First-principles data

low-density amorphous structure of InGaZnO4 at 5.53 grams per cubic centimetre, O atom (bonded to 2 In and 2 Zn; 2.81 Å from the defect) at an O vacancy holding one H (charge -1; as H on metal; the missing O was bonded to 1 Ga and 2 Zn; nearest metals Ga at 1.8 Å, Zn at 2.1 Å, Zn at 2.6 Å, In at 2.9 Å and Ga at 3.1 Å) / DFT-r2SCAN (remark: such values missed their lab check; a learned potential made the glass; the structure isn't a minimum in HSE06; it may ionize in a larger cell; metals trap two of the electrons, and in HSE06 such forms are almost never as stable as charge +1; includes a lasting rearrangement of the glass) / electric quadrupole coupling constant C_Q of the O-17 nucleus: -1.95 MHz / EFG asymmetry parameter η: 0.19